* La2TaN3 [No. 15]: DFT-r2SCAN N(E_F) 0.15 per eV per atom
* Ca2Cu4InSn3 [No. 115]: DFT-r2SCAN N(E_F) 0.37 per eV per atom
* Ba4AgGa [No. 123]: r2SCAN+rVV10 N(E_F) 0.73 per eV per atom
* MgMnCu4 [F-43m]: DFT-r2SCAN N(E_F) 0.44 per eV per atom
* Y3Tl5 [No. 63]: DFT-r2SCAN N(E_F) 0.49 per eV per atom
* La2IrPt [Amm2]: DFT-r2SCAN N(E_F) 0.49 per eV per atom
* SrCaLa [No. 129]: DFT-r2SCAN N(E_F) 1.12 per eV per atom
* Sr6P3O2 [No. 139]: r2SCAN+rVV10 N(E_F) 0.51 per eV per atom
* Sc5TiPt6 [No. 71]: DFT-r2SCAN N(E_F) 0.70 per eV per atom
* La8Co3Ni2 [C2/m]: DFT-r2SCAN N(E_F) 0.82 per eV per atom
* LaTcSiN [P4/nmm]: DFT-r2SCAN N(E_F) 0.38 per eV per atom
* Ca4RhPd [No. 15]: DFT-r2SCAN N(E_F) 0.45 per eV per atom